Simulation summary

Calculations on Er₃RuC₄ (space group Immm) with r2SCAN meta-GGA yield a bulk modulus of 171 GPa.
Calculations on Ni₄TiGeO₈ (space group Cm) with Meep, on r2SCAN+U with the gap of HSE06 yield a wire-grid extinction ratio at 365 nm of 1.4 dB and a wire-grid transmittance at 365 nm of 93 %.
Calculations on Zn₂GeS₄ (space group I4̄) (start: r²SCAN) with GW (G₀W₀@r2SCAN) yield a calculated band gap of 3.56 eV.
Calculations on La₅Ni₂Al₃ (space group Cmcm) with r2SCAN meta-GGA yield a plasma energy in r2SCAN of 1.95 eV, a resistivity at 300 K of a square wire 8 nm wide in r2SCAN of 206.0 μΩ cm, a phonon-limited resistivity at 77 K by Ziman's formula in r2SCAN of 47.08 μΩ cm, a Drude lifetime of the electrons at 300 K of 5.62 fs, a rise of the phonon-limited resistivity with temperature at 300 K in r2SCAN of 0.347 % per K and a ratio of the highest to the lowest resistivity by direction in r2SCAN of 1.52.